Calculated properties

compound & space group & case & theory & surface energy σ [J/m^2] \\
\hline
LiInSe$_{2}$(010) slab & Pna2$_{1}$ & - & r2SCAN+rVV10 & 0.52 \\
B2 RhAl(110) slab & - & - & r2SCAN & 1.98 \\
Rb$_{2}$CuTaS$_{4}$(013) slab & Fddd & - & r2SCAN+rVV10 & 0.30 \\
Sc$_{3}$MgPt$_{2}$(111) slab & Fd$\bar{3}$m & - & r2SCAN & 1.23 \\
CuAs$_{2}$O$_{6}$(11$\bar{2}$) slab & C2/m & - & r2SCAN & 0.72 \\
BiNb3O9 & P21/m & (10-1) surface & r2SCAN & 0.69 \\
Pd$_{7}$Te$_{3}$(001) slab & C2/m & - & r2SCAN & 0.62 \\
Ca$_{3}$CuAg(001) slab & P2$_{1}$/m & - & r2SCAN & 0.63 \\
FePtSb$_{4}$(001) slab & P2$_{1}$/c & - & r2SCAN & 0.70 \\
Ta3AlN & Cmcm & (001) surface & r2SCAN & 2.30 \\
Tb$_{3}$Se$_{4}$(332) slab & I$\bar{4}$3d & - & r2SCAN+rVV10 & 0.77 \\
SrLa$_{2}$Se$_{4}$(112) slab & I$\bar{4}$2d & - & r2SCAN+rVV10 & 0.80 \\